fluorite-type lutetium dihydride in Fm-3m; LDA; density of states within about 0.2 eV of the Fermi energy 0.193 states/eV per atom; ⟨vF⟩ 7.102 10⁵ m/s
ReMoO6 in P4mm; PBEsol; density of states within about 0.2 eV of the Fermi energy 0.165 states/eV per atom; Hill shear modulus 104.0 GPa; Young's modulus E in the Hill approximation 269.4 GPa; C11 365.4 GPa; C12 233.6 GPa; C13 114.3 GPa
niobium nitride in P6_3mc; PBEsol; density of states within about 0.2 eV of the Fermi energy 0.290 states/eV per atom; ⟨vF⟩ 3.310 10⁵ m/s
Cr2Se2Te in R3m, on the lattice of V2Se2Te; rev-vdW-DF2; density of states within about 0.2 eV of the Fermi energy 0.308 states/eV per atom; spin polarisation in the vicinity of the Fermi level 65.85 %; largest atomic spin magnetic moment 2.974 Bohr magnetons
Fe2MnNi5 in Pmmm; PBE; density of states within about 0.2 eV of the Fermi energy 0.886 states/eV per atom; spin polarisation in the vicinity of the Fermi level -54.97 %; largest atomic spin magnetic moment 3.158 Bohr magnetons
SbAlP2 in R3m; BLYP (remark: doubtful); density of states within about 0.2 eV of the Fermi energy 0.080 states/eV per atom
TiCuAl in I4mm; RPBE; density of states within about 0.2 eV of the Fermi energy 0.721 states/eV per atom; ⟨vF⟩ 3.021 10⁵ m/s
BaCaIrO4 in I4mm; PBEsol; density of states within about 0.2 eV of the Fermi energy 0.558 states/eV per atom